Simulation summary

[r2SCAN on r2SCAN+rVV10 geometries] hydroxylated m-ZrO2(-111) at a bridging OH coverage of 4.5 nm⁻², surface Zr atom (bonded to 6 O, and to B of the adsorbate; 1.5 Å below the adsorbate-free surface's top heavy atom) beside reacted B2H6 (rearranged), adsorbate coverage of 0.75 per nm² (remark: other products may be lower): ground-state Bader charge of Zr = 2.64 e, Bader atomic charge q(Zr) in the core-hole final state, hole charge counted = 2.68 e